DFT results

1. SrMoO4 (P21/c): r2SCAN meta-GGA elastic constant (C44) 25.1 GPa, elastic constant (C55) 13.2 GPa, elastic constant (C66) 18.3 GPa, elastic constant (C15) 3.8 GPa, elastic constant (C25) -3.1 GPa, elastic constant (C35) 0.3 GPa
2. C20H34N4O18U2 (P-1): r²SCAN+rVV10 elastic constant (C45) 0.8 GPa, elastic constant (C46) 0.8 GPa, elastic constant (C56) -1.0 GPa
3. CrNi8 (I4/mmm): r2SCAN meta-GGA elastic constant (C11) 365 GPa, elastic constant (C12) 68.7 GPa, elastic constant (C13) 158 GPa, elastic constant (C33) 279 GPa, elastic constant (C44) 150 GPa, elastic constant (C66) 63.4 GPa
4. VCuAl2 (P4/mmm): r2SCAN meta-GGA elastic constant (C11) 214 GPa, elastic constant (C12) 30.3 GPa, elastic constant (C13) 121 GPa, elastic constant (C33) 172 GPa, elastic constant (C44) 119 GPa, elastic constant (C66) 103 GPa
5. Co4Ni5 (I4/mmm): r2SCAN meta-GGA elastic constant (C11) 379 GPa, elastic constant (C12) 85.6 GPa, elastic constant (C13) 198 GPa, elastic constant (C33) 260 GPa, elastic constant (C44) 156 GPa, elastic constant (C66) 56.3 GPa
6. FePt9Sn2 (P4/mmm): r2SCAN meta-GGA elastic constant (C11) 309 GPa, elastic constant (C12) 193 GPa, elastic constant (C13) 189 GPa, elastic constant (C33) 305 GPa, elastic constant (C44) 80.6 GPa, elastic constant (C66) 87.8 GPa
7. Ba6AsP3 (R3): r²SCAN+rVV10 elastic constant (C11) 47.8 GPa, elastic constant (C12) 29.0 GPa, elastic constant (C13) 21.6 GPa, elastic constant (C33) 33.2 GPa, elastic constant (C44) 8.9 GPa, elastic constant (C14) 0.7 GPa
8. Ag2Mg2TeO6 (C2/m): r2SCAN meta-GGA elastic constant (C44) 6.7 GPa, elastic constant (C55) 5.5 GPa, elastic constant (C66) 67.6 GPa, elastic constant (C15) 1.0 GPa, elastic constant (C25) 4.1 GPa, elastic constant (C35) 18.4 GPa